Computed values

Compound  System  Functional  γ_surf [J/m^2]
PtCoO2 delafossite  (11-20) surface plane, 8.4 Å thick layer  GGA-PBEsol  1.79